DFT results

## CaCO3 (calcium carbonate) (P-1), neutral Ca vacancy (VCa), 30-atom cell, μi = μi(pure element)
PBEsol results
defect formation energy: 9.6 eV

## CoAg2Cu2 intermetallic (Fmmm)
TM results
density of states within about 0.4 eV of the Fermi energy: 0.509 states/eV per atom
spin polarisation near the Fermi level: -41.85 %
max. atomic spin moment ms: 1.580 μ_B

## YSc3Ni4 (R-3m)
PBEsol results
lowest zone-center optical phonon frequency (negative if imaginary): 95.73 1/cm

## ThNI (thorium nitride iodide), Br at the I position (BrI) in a sheet, 25% Br doping
r2SCAN results
valence band maximum below the vacuum level: 6.2 eV

## CoAsS (cobalt arsenide sulfide) (Pmn2_1), (010) face, 18.1 Å thin film
vdW-DF2 results
density of states within about 0.2 eV of the Fermi energy: 0.173 states/eV per atom

## PdAu2Sn4 (C2/m), (010) surface, 6.3 Å film
vdW-DF3-opt2 results
density of states within about 0.2 eV of the Fermi energy: 0.456 states/eV per atom

## As3Cd2PPbSn (P1)
LDA results
remark: doubtful: it includes the strain energy of another functional's geometry
formation energy per atom: 0.0 eV per atom

## La4AgAl intermetallic (P4/mmm), (101) face, 10.9 Å thin film
WC results
density of states within about 0.2 eV of the Fermi energy: 1.247 states/eV per atom